First-principles data

cubic titanium mononitride in Fm-3m, freestanding 0.64 nm (100) film, 3 atomic layers thick, top surface covered by an ordered hydrogen overlayer at 5.6 atoms nm⁻², T = 300 K, current ∥ [011] / r2SCAN meta-GGA (remark: not checked against measurements; the adsorbed layer is unstable against desorbing as molecules) / ballistic conductance per width 7.63 G₀/nm / ballistic conductance per cross-sectional area 0.931 ×10¹⁵ S/m² / ratio to the bulk's ballistic conductance per area 0.741 / ratio to the bulk's conductivity (at the same constant relaxation time) 0.674 / ratio to the clean film's ballistic conductance (along the same crystal direction) 0.790
bare Cu(111) slab, C atom (in C5H5; bonded to H and 2 C, and to Cu of the surface; one of 4 alike) of reacted MgCp2 (split into C5H5Mg (on Cu) and C5H5 (on Cu)), coverage = 1.14/nm2 / r2SCAN on r2SCAN+rVV10 geometries (remark: other products may be lower) / Bader charge of C (ground state) -0.11 e / Bader charge of C (with the core hole, counting its charge) -1.27 e / adsorbate's gain of Bader electrons with the core hole (which overstates the charge transfer) 0.68 / range of the initial-state C 1s shifts over the like atoms (highest less lowest) 0.17 eV
clean (100) surface of MgO, surface Mg atom (bonded to 5 O, and to Cl of the adsorbate; 0.1 Å above the adsorbate-free surface's top heavy atom) beside intact adsorbed AlMe2Cl, coverage = 0.71/nm2 / HSE06 ΔSCF on r2SCAN+rVV10 geometries (remark: its lab check passed, but had no case like this) / core-level Mg 2p3/2 binding-energy shift (relative to the substrate's own line) 0.67 eV
gaseous BH(NEt2)⁺, singlet, cation of: (diethylamido)hydridoboron / ωB97X-D3(BJ) / Hirshfeld charge on the B atom 0.42 e / Hirshfeld charge on the lone H on the central B 0.05 e / Hirshfeld charge on the diethylamido ligand 0.52 e
surface reaction SiH2Cl2_ads → SiHCl2_ads + H_ads on CoSi(100), Co/Si termination / optB88-vdW//rev-vdW-DF2 (remark: the same calculation in rev-vdW-DF2 missed its lab check; it probably has a faster way to split) / activation barrier from the adsorbed reactant 0.33 eV / energy of the transition state relative to the gas-phase reactant -1.28 eV
a free-standing (-101) film of 8 cation layers cut from monoclinic (P21/c) ZrO2, with 2 H2O taken up on each face per 35 Å² cell / r2SCAN on r2SCAN+rVV10 geometries (remark: the same calculation in r2SCAN+rVV10 missed its lab check) / surface energy (mean of both faces, relative to the crystal and free H2O at 0 K) 0.11 J/m² / energy change from the bare film (per H2O taken up, negative if favorable) -1.492 eV
aqueous cleavage of the In-O bond of In(OH)2(H2O)-OZn(OH)(H2O)2 (a cluster model of an oxide of In, Ga, Zn or Sn, such as IGZO or ITO) by OH⁻, hydrolysis reaction, 3 additional explicit waters, etchant concentration 1 mol/L / ωB97M-V/SMD//B3LYP-D4 (remark: this method missed its lab check; the metal has fewer neighbors than in many solids, so may react far more easily than its film; the metal may hold too few waters; ωB97M-V's barriers on metals are below measured ones; forms with a further bridge, which can be much lower, were left out) / Gibbs energy barrier at 25 °C (largest rise from the reactants or any minimum reached first) 38.8 kJ/mol / log10 of the Eyring rate per bond in s⁻¹ (25 °C, 1 mol/L of etchant) 6.0
sinoite (disilicon dinitride oxide), Cu substituting for Si, energetically preferred configuration in each charge state / DD-r2SCAN (remark: the supercell may bias an open shell's anisotropy; not checked against measurements) / lowest principal value of the elastic dipole (positive if it expands the crystal) (charge -1, Fermi level at the valence band top) 3.8 eV / middle principal value of the elastic dipole (positive if it expands the crystal) (charge -1, Fermi level at the valence band top) 6.6 eV / highest principal value of the elastic dipole (positive if it expands the crystal) (charge -1, Fermi level at the valence band top) 13.9 eV
TaI2* dissociation to TaI* + I* over ε-TaN(10-11) with N termination / RPBE//rev-vdW-DF2 (remark: this method puts whole depositions too far uphill) / reaction energy (each species adsorbed separately) -0.47 eV
cubic STO in Pm-3m, cubic perovskite structure, in tension along [110], other stresses relaxed / r2SCAN meta-GGA (remark: in r2SCAN the structure is unstable, or nearly so, even before it's strained; run without spin, though a magnetic state lies lower at the highest stress) / true tensile stress (at 45% tensile strain) 56.6 GPa / true tensile stress (at 47.5% tensile strain) 56.1 GPa / true tensile stress (at 50% tensile strain) 55.1 GPa
amorphous In2O3 (a-In2O3), O atom (bonded to 3 In; 2.93 Å from the defect) at an O vacancy holding one H (charge +1; as H on metal; the missing O was bonded to 4 In; nearest metals In at 2.2 Å, In at 2.2 Å, In at 2.4 Å, In at 2.6 Å and In at 3.6 Å) / r2SCAN meta-GGA (remark: not checked against measurements; a learned potential made the glass; includes a lasting rearrangement of the glass; without the cell's charged background, about 0.2 eV higher per unit of positive charge; with the core hole its sign may differ) / initial-state O 1s binding-energy shift (relative to its element's mean in the defect-free film) -0.03 eV / initial-state O 1s binding-energy shift (relative to the same atom without the defect) 0.16 eV
WOI3 surface species on an WSi2(112) slab (tetragonal, Si-terminated) / RPBE//rev-vdW-DF2 (remark: the same calculation in rev-vdW-DF2 missed its lab check; the surface itself rearranges; some starts fell apart, so it may be short-lived) / adsorption energy (negative if bound) -1.83 eV / formation energy (against W(s), HI(g), H2O(g) and H2(g)) -2.45 eV
unimolecular gas-phase decomposition of Ru(C4H6)(CO) to Ru(C4H6) + CO, ligand: butadiene / PBE0-D3(BJ)//ωB97X-D3(BJ) (remark: not checked against measurements) / bond dissociation energy at 0 K 2.44 eV
monoclinic P21/c Hf0.5Zr0.5O2 with 12.5% cation-site Y doping and 3.12% of O sites vacant for charge compensation, σ = 0, single SQS configuration, Hf14Zr14Y4O62 / r2SCAN+rVV10 / mean Bader charge of Y 2.24 e / mean Bader charge of Hf 2.71 e / mean Bader charge of Zr 2.68 e / mean Bader charge of O -1.36 e
gas-phase reaction HfI4 + SiH(NH2)3 → HfHI3 + SiI(NH2)3, second reactant: a molecular model of a hydride on nitride; surface modeled: silicon nitride / transition-state theory with Eckart tunneling on ωB97M-V//ωB97X-D3(BJ) (remark: not checked against measurements; in ωB97M-V at 300 °C it's limited by the products' separation, so only an upper bound; another of the model's groups binds in the highest saddle, which may lie too low; overstated, as the saddle lies below the reactants) / log10 of the rate constant in cm³ molecule⁻¹ s⁻¹ (100 °C, high-pressure limit) -20.7 / log10 of the rate constant in cm³ molecule⁻¹ s⁻¹ (200 °C, high-pressure limit) -17.9 / log10 of the rate constant in cm³ molecule⁻¹ s⁻¹ (300 °C, high-pressure limit) -16.3 / log10 of the rate constant in cm³ molecule⁻¹ s⁻¹ (400 °C, high-pressure limit) -15.7
adsorbed CH3O on the (111) surface of rhodium, lateral cell area: 1.01 nm² / RPBE//rev-vdW-DF2 (remark: at best metastable in rev-vdW-DF2) / mean formation energy per adsorbate (11.9 per nm², against CH4(g), H2O(g) and H2(g)) 2.93 eV
surface reaction OSiO_ads → SiO_ads + O_ads on CoAl(110), Al/Co termination / rev-vdW-DF2 / O-Si distance in the transition state (breaking bond) 2.87 Å / magnitude of the transition state's imaginary frequency (rigid slab) 32 cm-1 / net Bader charge on the adsorbate in the transition state -1.98 e / zero-point correction to the forward barrier -0.05 eV
a-Al2O3 with an OH site density of 7.2 sites/nm², reaction O-H* + MoOCl4 → O-MoOCl3* + HCl at a full inhibitor layer of ethanol (bound by EtOH + OH* → C2H5O* + H2O; 5.4 per nm²), less one molecule per cell,, 1.11 nm² surface unit cell, gas-phase pressure of 10 Pa / transition-state theory on r2SCAN+rVV10 (remark: not checked against measurements; from a constrained structure, not a true saddle; one patch of a glass that a learned potential made; the slab has a lower form; with estimated vibrations) / log10 of the prefactor of the reaction from the adsorbed state in s⁻¹ (400 °C) 13.2 / log10 of the rate constant of the reaction from the adsorbed state in s⁻¹ (400 °C) -1.2
bare wurtzite ZnO(10-10), ordered monolayer of the thiol C4H10S (R-SH → RS* + H*, R = butyl, H* on a surface anion) / rev-vdW-DF2 (remark: this kind of calculation missed its lab check) / packing density with the lowest energy per molecule (out of 2.98, 3.98 and 4.47) 2.98 molecules/nm²
amorphous gallium zinc oxide with an atomic Ga:Zn ratio of 1:2, O atom (bonded to 1 Ga and 2 Zn; to 1 Ga and 3 Zn without the defect; 3.98 Å from the defect) at interstitial H (charge +1; as a hydroxyl; nearest metals Zn at 2.5 Å, Zn at 2.7 Å, Zn at 2.8 Å, Ga at 2.8 Å and Ga at 3.1 Å) / r2SCAN meta-GGA (remark: not checked against measurements; a learned potential made the glass; includes a lasting rearrangement of the glass; without the cell's charged background, about 0.2 eV higher per unit of positive charge; with the core hole its sign may differ) / initial-state O 1s binding-energy shift (relative to its element's mean in the defect-free film) 0.30 eV / initial-state O 1s binding-energy shift (relative to the same atom without the defect) -0.05 eV
a-SiO2 with an OH site density of 4.1 sites/nm², bis(2,4-dimethylpentadienyl)ruthenium adsorbed on a full inhibitor layer of acetic acid (bound by AcOH + OH* → C2H3O2* + H2O; 3.4 per nm²), less one molecule per cell,, slab cell with a surface area of 1.45 nm² / transition-state theory on HSE06-D3(BJ)//r2SCAN+rVV10 (remark: not checked against measurements; one patch of a glass that a learned potential made; the slab has a lower form; with estimated vibrations) / Arrhenius activation energy of molecular desorption (250 °C) 0.75 eV / log10 of the rate constant of molecular desorption in s⁻¹ (150 °C) 9.9 / log10 of the rate constant of molecular desorption in s⁻¹ (250 °C) 11.7 / log10 of the rate constant of molecular desorption in s⁻¹ (350 °C) 12.8
(110)-oriented silicon in which every top surface atom carries one H atom, etch step (*Si)(*SiH)2Si(OH) + H2O2(g) → (*SiH)2Si(OH)2 + *Si(OH) (H2O2 breaking the Si-Si back bond), 1.25 nm² slab model / HSE06-D3(BJ)//r2SCAN+rVV10 (remark: its k-points omit Γ, so the gap may be too wide) / calculated gap of the thin slab with its surface states (before the step) 2.50 eV / highest occupied level of the slab (before the step, relative to vacuum) -5.63 eV / lowest unoccupied level of the slab (before the step, relative to vacuum) -3.12 eV / calculated gap of the thin slab with its surface states (after the step, with any gaseous product gone) 2.53 eV / highest occupied level of the slab (after the step, with any gaseous product gone, relative to vacuum) -5.42 eV / lowest unoccupied level of the slab (after the step, with any gaseous product gone, relative to vacuum) -2.88 eV
exposed (100) plane of delta-phase ZnCl2, reaction Zn* + Cl* + CH4(g) → Zn(CH3)* + HCl(g) at a top Zn atom (originally bonded to 4 Cl), A = 1.82 nm² per surface cell / r2SCAN+rVV10 (remark: not checked against measurements; a state may be metastable) / reaction energy of the ligand's uptake 2.19 eV
palladium vacancy on the palladium-terminated (10-11) face of Pd2Si in the Fe2P structure, bulk-terminated, minimum-surface-energy termination / r2SCAN + transition-state theory with r2SCAN vibrations (remark: this method missed its lab check on pure metals' adatoms; the vibrations may not be converged with the k-points; a lower path may exist; the crystal distorts easily, so it may depend on the cell; may be far off, as the crystal is nearly unstable; the path runs obliquely to this direction) / log10 of the defect's own diffusion coefficient in cm²/s at 300 °C (along [010]) -16.3 / log10 of the surface mass-transport diffusivity δD in cm³/s at 100 °C (along [010], stoichiometric crystal) -37.6 / log10 of the surface mass-transport diffusivity δD in cm³/s at 300 °C (along [010], stoichiometric crystal) -27.8 / log10 of the surface mass-transport diffusivity δD in cm³/s at 400 °C (along [010], stoichiometric crystal) -25.1